Computed values

crystal & symmetry & case & theory & remark & result \\
\hline
Ca/Si co-substituted wurtzite GaN with cation-site fractions of 16.7% Ca and 16.7% Si & - & (0001) film, +2% biaxial strain, one Ga$_{32}$Ca$_8$Si$_8$N$_{48}$ SQS & LDA & not checked against measurements & electromechanical coupling kt² 5.2 % \\
RhSi & P2$_1$/c, monoclinic & structure optimized with r2SCAN, axes chosen so that c > b > a & PBEsol & - & mean Fermi velocity 3.79 ×10⁵ m/s \\
NH$_2$/NH-terminated amorphous Si$_3$N$_4$ (4.3 NH$_2$/nm², 4.3 NH/nm²) & - & reaction N-H* + Hf(OtBu)4 → N-Hf(OtBu)3* + tBuOH (Hf(OtBu)4 = tetrakis(tert-butoxo)hafnium) at a full inhibitor layer of acetylacetone (enol) (bound by Hacac + NH2* → C5H7O2* + NH3; 3.4 per nm²), 1.16 nm² supercell & rev-vdW-DF2//r2SCAN+rVV10 & not checked against measurements; crowded by its periodic images; from a constrained structure, not a true saddle; its edge-sharing tetrahedra may be unusually reactive; one patch of a glass that a learned potential made; other bonds change too; the slab has a lower form & activation barrier (from the adsorbed state) 8.34 eV \\
AlCl2F adsorbed on Al/Ir-terminated IrAl(110) & - & - & rev-vdW-DF2 & - & zero-point energy change on adsorption 0.02 eV; net Bader charge on the adsorbate -0.12 e; work function change on adsorption (one adsorbate per 1.02 nm²) 0.59 eV; highest harmonic wavenumber of the adsorbate 555 cm-1 \\
amorphous indium gallium zinc oxide with an atomic ratio of In:Ga:Zn = 1:1:2 & - & 18 In atoms, sample 4, generated by quenching, no defect introduced & r2SCAN & not checked against measurements; a learned potential made the glass & mean initial-state In 1s binding-energy shift (of the 7 bonded to 5 O, relative to the mean of all) 0.03 eV; mean initial-state In 1s binding-energy shift (of the 9 bonded to 6 O, relative to the mean of all) -0.15 eV \\
an isolated pair of neutral H and In atoms & - & lowest electronic state found, head-on collision, by centre-of-mass energy & scalar-relativistic LDA & not checked against measurements & distance of closest approach (at 1000 eV) 0.1993 Å; distance of closest approach (at 3000 eV) 0.1067 Å \\
Br-terminated Si(100)-(2×1) (one Br per dimer atom) & - & one impact of a neutral 35 eV Ar atom, incident along the normal, aimed at a point 0.1 Å from the highest Si atom, on a line that passes 0.77 Å from Br 2.1 Å above the top and 0.10 Å from Si at the top, slab at 0 K, depths below the host's highest atom, negative above it & r2SCAN molecular dynamics & one trajectory, not a mean & kinetic energy of the slab (at 163.7 fs) 9.15 eV; kinetic energy of the slab (at 499.7 fs) 6.78 eV \\
Cd substituting for W in free-standing monolayer 2H-WSe$_2$ & - & - & HSE06 & such values missed their lab check & transition level above valence band (-1/-2) 2.16 eV; transition level below conduction band (-1/-2) -0.08 eV; transition level relative to the vacuum level (-1/-2) -3.32 eV \\
one Ne atom on free-standing graphene with a six-atom hole (one ring) whose 6 rim atoms each carry one H & - & at the transition state for passing through & r2SCAN+rVV10 & - & distance from the sheet's mid-plane 0.01 Å; lateral distance from the defect's centre 0.01 Å; Bader charge of Ne -0.03 e; shortest distance from the guest Ne to the sheet's H 1.91 Å; widening of the opening (mean in-plane move of the nearest atoms away from the guest) 0.05 Å; largest displacement of an atom of the sheet 0.77 Å \\
gaseous SiFClI2 & - & name: chlorofluorodiiodosilane & binary-encounter-Bethe (BEB) theory on Hartree-Fock orbitals with an ωB97M-V threshold & not checked against measurements & electron-impact ionization rate coefficient (Maxwellian electrons, kT = 2 eV) 4.9e-16 m³/s; electron-impact ionization rate coefficient (Maxwellian electrons, kT = 3 eV) 4e-15 m³/s; electron-impact ionization rate coefficient (Maxwellian electrons, kT = 5 eV) 2.5e-14 m³/s; electron-impact ionization rate coefficient (Maxwellian electrons, kT = 10 eV) 1.2e-13 m³/s \\
dried amorphous SiO2, with strained, exposed Si and 1.4 free OH per nm² & - & reaction O-H* + Ru(tmm)(CO)3 → O-Ru(CO)3(tmm·H)* (Ru(tmm)(CO)3 = tricarbonyl(trimethylenemethane)ruthenium), 1.45 nm² cell & HSE06-D3(BJ)//r2SCAN+rVV10 & r2SCAN+rVV10 missed its lab check on barriers; a lower path may exist; one patch of a glass that a learned potential made; the saddle covers only part of the step; the saddle may be that of another motion; the slab has a lower form & activation barrier (from the adsorbed state) 0.97 eV; transition-state energy (relative to the separated reactants) 0.20 eV \\
unmodified HfO$_2$(-111) in the monoclinic phase & - & ordered monolayer of the phosphonic acid C6H7O3P (R-PO(OH)2 → RPO3H* + H*, R = phenyl, H* on a surface anion), packing density 2.29 molecules/nm², 1 per supercell & BEEF-vdW on rev-vdW-DF2 geometries & not checked against measurements; protons moved, so the layer isn't quite the equation's product & reaction energy per molecule (from the uncoated surface and the gas, negative if favourable) -3.14 eV \\